DFT results

MnPt2Ga in P4/mmm, no. 123
functional: r2SCAN+rVV10
remark: not the ground state
density of states within about 0.2 eV of the Fermi energy: 0.254 states/eV per atom
⟨vF⟩: 6.430 10⁵ m/s
spin polarization around the Fermi energy: -14.63 %
largest local spin magnetic moment μ_spin: 4.111 μB